DFT results

tetragonal GdScSi (#139), (100)-oriented surface, d_slab = 8.3 Å | r2SCAN | work function φ 3.42 eV
orthorhombic CuIr2Mg3 (#65), (100)-oriented surface, d_slab = 8.6 Å | PBEsol | work function φ 3.87 eV
hexagonal KTl (#194), (10-10)-oriented surface, d_slab = 13.9 Å | LDA (remark: doubtful) | work function φ 2.59 eV
orthorhombic CrW (#74), (001)-oriented surface, d_slab = 8.5 Å | PBEsol | work function φ 4.90 eV
tetragonal Ru5Sc4Zr (#123), (110)-oriented surface, d_slab = 4.5 Å | r2SCAN | work function φ 3.90 eV
tetragonal Al5Co2Ni2Pt (#123), (101)-oriented surface, d_slab = 8.3 Å | r2SCAN (remark: doubtful) | work function φ 4.20 eV
Au2Cu8Ge, (100)-cut slab, ca. 13 Å thick, in the ordered crystal's own setting, outermost Au sites occupied by Pt | LDA | work function φ 5.37 eV
rhombohedral AgAu3Sn3 (#148), (0001)-oriented surface, d_slab = 11.5 Å | LDA | work function φ 4.52 eV
tetragonal Mo9W (#123), (110)-oriented surface, d_slab = 6.6 Å | PBEsol | work function φ 4.79 eV
hcp Ru (P63/mmc), (10-11) surface, 4.1 Å film | LDA | work function φ 5.31 eV [measured: Ru (hexagonal close packed, P63/mmc): work function = 4.71 eV]
tetragonal Sn3Y5 (#140), (101)-oriented surface, d_slab = 10.8 Å | LDA | work function φ 3.60 eV
monoclinic MoS2Te2W (#6), isolated sheet, 2 ML | rev-vdW-DF2 (remark: doubtful) | work function φ 5.99 eV